{"compound": "wurtzite AlN", "space_group": "P63mc", "system": "Hf on Al's site next to interstitial H, charge 0, Cs symmetry, local vibrational mode: the 2nd highest of 3", "method": "r2SCAN", "proportion of the vibrational mode's kinetic energy localised on the hydrogen of the defect": 0.96, "inclination to the c axis of the motion of the hydrogen atom in the defect [deg]": 90}
{"compound": "wurtzite GaN", "space_group": "P63mc", "system": "B on Ga's site next to a vacancy of Ga, charge 0, C1 symmetry, local vibrational mode: the 2nd highest of 6", "method": "r2SCAN", "remark": "the ground state's spin is unsure; may lie within the host's longitudinal optical band", "proportion of the vibrational mode's kinetic energy localised on the boron of the defect": 0.36, "fraction of the mode's kinetic energy on one N atom 1.59 Å from the defect B atom": 0.13, "proportion of the vibrational mode's kinetic energy carried by an N neighbour 1.65 Å away from the B of the defect (greater share of 2 such neighbours)": 0.13, "fraction of the mode's kinetic energy on an N atom 1.65 Å from the defect's B (smaller fraction of 2 such atoms)": 0.05, "fraction of the mode's kinetic energy on one N atom 1.67 Å from the defect B atom": 0.05, "inclination to the c axis of the motion of the boron atom in the defect [deg]": 35}